amorphous InGaZnO_x (In/Ga/Zn molar ratio 1/4/1), Ga atom (bonded to 4 O; 3.55 Å from the defect) at an O vacancy (charge 0; the missing O was bonded to 1 In and 2 Ga; nearest metals Ga at 1.3 Å, In at 1.9 Å, Ga at 2.0 Å, Zn at 3.3 Å and Ga at 3.4 Å); r2SCAN (remark: not checked against measurements; a learned potential made the glass; with the core hole its sign may differ); Ga 1s binding energy shift in the initial-state approximation, relative to the Ga mean in the pristine film: -0.09 eV; defect-induced initial-state shift in the Ga 1s binding energy of the same atom: -0.05 eV
amorphous phase of InGaZnO4 (3 K/ps quench), Ga atom (bonded to 4 O; 3.22 Å from the defect) at interstitial H (charge -1; as H on metal; nearest metals Zn at 1.6 Å, Ga at 1.7 Å, Zn at 3.0 Å, Ga at 3.2 Å and In at 3.3 Å); r2SCAN (remark: not checked against measurements; a learned potential made the glass; usually not the lowest form at this charge; without the cell's charged background, about 0.2 eV higher per unit of positive charge; with the core hole its sign may differ); Ga 1s binding energy shift in the initial-state approximation, relative to the Ga mean in the pristine film: 0.20 eV; defect-induced initial-state shift in the Ga 1s binding energy of the same atom: -0.13 eV
amorphous In-Ga oxide (In:Ga = 1:5), Ga atom (bonded to 5 O; 3.98 Å from the defect) at interstitial H (charge +1; as a hydroxyl; nearest metals Ga at 2.4 Å, Ga at 2.5 Å, Ga at 2.9 Å, In at 3.0 Å and Ga at 3.1 Å); r2SCAN (remark: not checked against measurements; a learned potential made the glass; includes a lasting rearrangement of the glass; without the cell's charged background, about 0.2 eV higher per unit of positive charge; with the core hole its sign may differ); Ga 1s binding energy shift in the initial-state approximation, relative to the Ga mean in the pristine film: -0.04 eV; defect-induced initial-state shift in the Ga 1s binding energy of the same atom: -0.01 eV
a-Ga2O3, Ga atom (bonded to 4 O; 2.63 Å from the defect) at an O vacancy with one H 3.0 Å away (charge -1; as H on metal; the missing O was bonded to 3 Ga; the metals nearest to the vacant site are Ga at 1.5 Å, Ga at 1.8 Å, Ga at 2.3 Å, Ga at 3.2 Å and Ga at 3.5 Å); r2SCAN (remark: not checked against measurements; a learned potential made the glass; metals trap two of the electrons; without the cell's charged background, about 0.2 eV higher per unit of positive charge; with the core hole its sign may differ); Ga 1s binding energy shift in the initial-state approximation, relative to the Ga mean in the pristine film: 0.09 eV; defect-induced initial-state shift in the Ga 1s binding energy of the same atom: -0.32 eV
amorphous InGaZnO_x (In/Ga/Zn molar ratio 2/3/1), Ga atom (bonded to 4 O; to 5 O without the defect; 3.54 Å from the defect) at interstitial H (charge -1; as a hydroxyl; nearest metals Ga at 2.4 Å, Ga at 2.5 Å, In at 2.6 Å, Ga at 2.7 Å and In at 2.9 Å); r2SCAN (remark: not checked against measurements; a learned potential made the glass; it may ionize in a larger cell; metals trap two of the electrons, and in HSE06 such forms are almost never as stable as charge +1; without the cell's charged background, about 0.2 eV higher per unit of positive charge; with the core hole its sign may differ); Ga 1s binding energy shift in the initial-state approximation, relative to the Ga mean in the pristine film: 0.21 eV; defect-induced initial-state shift in the Ga 1s binding energy of the same atom: 0.11 eV
amorphous InGaO_x (In/Ga = 1/2), Ga atom (neighbours O at 1.87, 1.88, 1.92, 1.96 and 2.13 Å; nearest metal In at 3.08 Å), defect-free, quenched sample 3; r2SCAN (remark: not checked against measurements; a learned potential made the glass); Ga 1s binding energy shift in the initial-state approximation, relative to the Ga mean in the pristine film: -0.43 eV
amorphous InGaO_x (In/Ga = 1/1), Ga atom (bonded to 4 O; 3.76 Å from the defect) at an O vacancy with one H 3.0 Å away (charge +1; as H on metal; the missing O was bonded to 2 In and 2 Ga; the metals nearest to the vacant site are In at 2.2 Å, Ga at 2.4 Å, Ga at 2.4 Å, In at 2.8 Å and Ga at 3.4 Å); r2SCAN (remark: not checked against measurements; a learned potential made the glass; without the cell's charged background, about 0.2 eV higher per unit of positive charge; with the core hole its sign may differ); Ga 1s binding energy shift in the initial-state approximation, relative to the Ga mean in the pristine film: -0.19 eV; defect-induced initial-state shift in the Ga 1s binding energy of the same atom: -0.13 eV
amorphous GaZnO_x (Ga/Zn = 2/1), Ga atom (neighbours O at 1.80, 1.87 and 1.90 Å; H at 1.60 Å; nearest metal Ga at 2.83 Å; 1.6 Å from the defect) at an O vacancy holding one H (charge +1; as H on metal; the missing O was bonded to 2 Ga and 2 Zn; nearest metals Ga at 1.7 Å, Ga at 2.2 Å, Zn at 2.5 Å, Zn at 2.5 Å and Zn at 2.9 Å); r2SCAN (remark: not checked against measurements; a learned potential made the glass; without the cell's charged background, about 0.2 eV higher per unit of positive charge; with the core hole its sign may differ); Ga 1s binding energy shift in the initial-state approximation, relative to the Ga mean in the pristine film: 0.33 eV; defect-induced initial-state shift in the Ga 1s binding energy of the same atom: 0.43 eV
amorphous GaZnO_x (Ga/Zn = 1/1), Ga atom (bonded to 5 O; 3.65 Å from the defect) at an O vacancy with one H 2.2 Å away (charge -1; as H on metal; the missing O was bonded to 1 Ga and 3 Zn; the metals nearest to the vacant site are Ga at 1.5 Å, Zn at 1.7 Å, Zn at 1.8 Å, Zn at 2.0 Å and Ga at 3.3 Å); r2SCAN (remark: not checked against measurements; a learned potential made the glass; metals trap two of the electrons; without the cell's charged background, about 0.2 eV higher per unit of positive charge; with the core hole its sign may differ); Ga 1s binding energy shift in the initial-state approximation, relative to the Ga mean in the pristine film: 0.10 eV; defect-induced initial-state shift in the Ga 1s binding energy of the same atom: 0.00 eV
amorphous GaZnO_x (Ga/Zn = 5/1), Ga atom (bonded to 4 O; 3.96 Å from the defect) at interstitial H (charge -1; as H on metal; nearest metals Zn at 1.6 Å, Ga at 1.7 Å, Ga at 3.0 Å, Ga at 3.1 Å and Ga at 3.6 Å); r2SCAN (remark: not checked against measurements; a learned potential made the glass; usually not the lowest form at this charge; without the cell's charged background, about 0.2 eV higher per unit of positive charge; with the core hole its sign may differ); Ga 1s binding energy shift in the initial-state approximation, relative to the Ga mean in the pristine film: 0.08 eV; defect-induced initial-state shift in the Ga 1s binding energy of the same atom: 0.03 eV
amorphous InGaZnO_x (In/Ga/Zn molar ratio 3/1/1), Ga atom (bonded to 4 O; 2.57 Å from the defect) at interstitial H (charge -1; as a hydroxyl; nearest metals Ga at 2.6 Å, Ga at 2.7 Å, In at 2.7 Å, In at 2.8 Å and In at 3.2 Å); r2SCAN (remark: not checked against measurements; a learned potential made the glass; metals trap two of the electrons, and in HSE06 such forms are almost never as stable as charge +1; without the cell's charged background, about 0.2 eV higher per unit of positive charge; with the core hole its sign may differ); Ga 1s binding energy shift in the initial-state approximation, relative to the Ga mean in the pristine film: -0.10 eV; defect-induced initial-state shift in the Ga 1s binding energy of the same atom: -0.07 eV
amorphous GaZnO_x (Ga/Zn = 1/2), Ga atom (bonded to 4 O; 3.12 Å from the defect) at an O vacancy (charge +2; the missing O was bonded to 1 Ga and 3 Zn; nearest metals Zn at 2.1 Å, Zn at 2.3 Å, Zn at 2.5 Å, Ga at 3.1 Å and Zn at 3.3 Å); r2SCAN (remark: not checked against measurements; a learned potential made the glass; includes a lasting rearrangement of the glass; without the cell's charged background, about 0.2 eV higher per unit of positive charge; with the core hole its sign may differ); Ga 1s binding energy shift in the initial-state approximation, relative to the Ga mean in the pristine film: 0.25 eV; defect-induced initial-state shift in the Ga 1s binding energy of the same atom: 0.42 eV
amorphous In-Ga-Zn oxide (In:Ga:Zn = 3:2:1), Ga atom (bonded to 4 O; 3.16 Å from the defect) at an O vacancy holding two H (charge 0; as two H on metals; the missing O was bonded to 1 In and 2 Ga; nearest metals Ga at 2.1 Å, In at 2.1 Å, Ga at 2.4 Å, Ga at 3.2 Å and In at 3.7 Å); r2SCAN (remark: not checked against measurements; a learned potential made the glass; with the core hole its sign may differ); Ga 1s binding energy shift in the initial-state approximation, relative to the Ga mean in the pristine film: -0.42 eV; defect-induced initial-state shift in the Ga 1s binding energy of the same atom: -0.04 eV
amorphous InGaZnO_x (In/Ga/Zn molar ratio 4/1/1), Ga atom (bonded to 4 O; to 5 O without the defect; 2.06 Å from the defect) at an O vacancy (charge +2; the missing O was bonded to 2 In and 1 Ga; nearest metals In at 2.0 Å, Ga at 2.1 Å, In at 2.7 Å, Zn at 3.1 Å and Ga at 3.1 Å); r2SCAN (remark: not checked against measurements; a learned potential made the glass; without the cell's charged background, about 0.2 eV higher per unit of positive charge; with the core hole its sign may differ); Ga 1s binding energy shift in the initial-state approximation, relative to the Ga mean in the pristine film: 0.06 eV; defect-induced initial-state shift in the Ga 1s binding energy of the same atom: 0.31 eV
amorphous InGaZnO_x (In/Ga/Zn molar ratio 1/1/2), Ga atom (bonded to 4 O; 3.75 Å from the defect) at an O vacancy with one H 3.1 Å away (charge -1; as H on metal; the missing O was bonded to 2 Ga and 1 Zn; the metals nearest to the vacant site are In at 1.8 Å, Zn at 2.1 Å, Ga at 2.7 Å, In at 3.0 Å and Ga at 3.1 Å); r2SCAN (remark: not checked against measurements; a learned potential made the glass; it may ionize in a larger cell; metals trap two of the electrons, and in HSE06 such forms are almost never as stable as charge +1; without the cell's charged background, about 0.2 eV higher per unit of positive charge; with the core hole its sign may differ); Ga 1s binding energy shift in the initial-state approximation, relative to the Ga mean in the pristine film: -0.13 eV; defect-induced initial-state shift in the Ga 1s binding energy of the same atom: 0.08 eV
amorphous In-Ga-Zn oxide (In:Ga:Zn = 1:2:1), Ga atom (bonded to 5 O; 3.50 Å from the defect) at interstitial H (charge -1; as a hydroxyl; nearest metals Zn at 2.3 Å, Zn at 2.4 Å, Zn at 2.6 Å, Ga at 2.8 Å and Ga at 3.5 Å); r2SCAN (remark: not checked against measurements; a learned potential made the glass; metals trap two of the electrons, and in HSE06 such forms are almost never as stable as charge +1; includes a lasting rearrangement of the glass; without the cell's charged background, about 0.2 eV higher per unit of positive charge; with the core hole its sign may differ); Ga 1s binding energy shift in the initial-state approximation, relative to the Ga mean in the pristine film: -0.08 eV; defect-induced initial-state shift in the Ga 1s binding energy of the same atom: -0.06 eV